{"compound": "SnHfO₄", "space_group": "P4̄m2", "method": "r2SCAN", "remark": "doubtful: it includes the strain energy of another functional's geometry", "formation energy from the elements [eV per atom]": -2.80}
{"compound": "ReMo3SSe7", "space_group": "P3m1", "method": "PBE+D3(BJ)", "formation energy from the elements [eV per atom]": -0.57}
{"compound": "Li2CdSiSe4", "space_group": "I-4", "method": "MACE-MPA-0 (machine-learned potential)", "formation energy from the elements [eV per atom]": -0.84}
{"compound": "gamma-In2Se3", "space_group": "P61", "method": "PBEsol", "formation energy from the elements [eV per atom]": -0.49, "lab value": "In2Se3 (phase not stated): formation enthalpy -82 kcal/mol (298 K)"}
{"compound": "Ge₄S₆TeSe", "space_group": "Pm", "method": "PET-MAD-S 1.6 (machine-learned potential)", "remark": "doubtful: it includes the strain energy of another functional's geometry", "formation energy from the elements [eV per atom]": -0.19}
{"compound": "PtSn₃S₆Se₂", "space_group": "Cm", "method": "PBE+D3(BJ)", "formation energy from the elements [eV per atom]": -0.47}
{"compound": "HfCr2Ni9", "space_group": "I4/mmm", "method": "PBE", "formation energy from the elements [eV per atom]": -0.16}
{"compound": "NbMo3S7Se", "space_group": "Pm", "method": "r²SCAN+D3(BJ)", "formation energy from the elements [eV per atom]": -1.07}
{"compound": "TiSi₅N₈", "space_group": "R3̄m", "method": "PBE", "remark": "doubtful", "formation energy from the elements [eV per atom]": -0.85}
{"compound": "NbTa₇C₈", "space_group": "C2/m", "method": "PET-OMat-S (machine-learned potential)", "formation energy from the elements [eV per atom]": -0.63}
{"compound": "TiZrSe₄", "space_group": "P4̄m2", "method": "PBE", "formation energy from the elements [eV per atom]": -0.98}
{"compound": "YTaS4", "space_group": "C2/c", "method": "LDA", "formation energy from the elements [eV per atom]": -1.69}
{"compound": "BiAgF₄", "space_group": "R3̄m", "method": "PBE+D3", "formation energy from the elements [eV per atom]": -2.02}
{"compound": "TaAlO₄", "space_group": "P4̄m2", "method": "MACE-MPA-0+D3(BJ) (machine-learned potential)", "formation energy from the elements [eV per atom]": -2.96}
{"compound": "AlGa₅N₄As₂", "space_group": "P3m1", "method": "LDA", "remark": "doubtful: it includes the strain energy of another functional's geometry", "formation energy from the elements [eV per atom]": -0.34}
{"compound": "NbGaSr₃O₇", "space_group": "I4mm", "method": "SevenNet-l3i5 (machine-learned potential)", "formation energy from the elements [eV per atom]": -2.64}
{"compound": "Cd₃PtSe₃Te", "space_group": "P4/mmm", "method": "PBEsol", "formation energy from the elements [eV per atom]": -0.26}
{"compound": "PbGeHf₂O₆", "space_group": "P4/mmm", "method": "PBEsol", "formation energy from the elements [eV per atom]": -2.41}
{"compound": "Co₈Nb₃Ti", "space_group": "P4̄m2", "method": "MACE-MPA-0 (machine-learned potential)", "formation energy from the elements [eV per atom]": -0.19}
{"compound": "ZrCoPr₂O₆", "space_group": "Fm3̄m", "method": "PBE", "formation energy from the elements [eV per atom]": -2.68}
{"compound": "Ni₂PdPtSi₄", "space_group": "Pm", "method": "PBE", "formation energy from the elements [eV per atom]": -0.55}
{"compound": "Sn₃Si", "space_group": "R3m", "method": "r2SCAN", "formation energy from the elements [eV per atom]": 0.12}
{"compound": "MoTaTe₄", "space_group": "P6̄m2", "method": "PBE", "remark": "doubtful: it includes the strain energy of another functional's geometry", "formation energy from the elements [eV per atom]": -0.26}
{"compound": "BaPbZr2O6", "space_group": "Pmm2", "method": "rSCAN", "remark": "doubtful: it includes the strain energy of another functional's geometry", "formation energy from the elements [eV per atom]": -3.20}
{"compound": "stishovite (SiO2)", "space_group": "P42/mnm", "method": "BLYP+D4", "formation energy from the elements [eV per atom]": -2.83, "lab value": "formation enthalpy -874.4 kJ/mol, or -3.0207 eV/atom (stishovite, 298 K)"}
{"compound": "BaGeSi", "space_group": "R3m", "method": "PBE+D3", "formation energy from the elements [eV per atom]": -0.35}
{"compound": "InNiTi", "space_group": "Amm2", "method": "SevenNet-l3i5 (machine-learned potential)", "formation energy from the elements [eV per atom]": -0.11}
{"compound": "VRuO3", "space_group": "R3c", "method": "PBEsol", "formation energy from the elements [eV per atom]": -1.68}
{"compound": "SrScGeH", "space_group": "P-6m2", "method": "PBE", "formation energy from the elements [eV per atom]": -0.56}
{"compound": "Al₃GaN₄", "space_group": "Cm", "method": "LDA", "remark": "doubtful: it includes the strain energy of another functional's geometry", "formation energy from the elements [eV per atom]": -1.44}
{"compound": "MoSi", "space_group": "Cmmm", "method": "r2SCAN", "formation energy from the elements [eV per atom]": 0.01}
{"compound": "Pt₃RbCsS₄", "space_group": "Cmcm", "method": "PBEsol", "formation energy from the elements [eV per atom]": -0.76}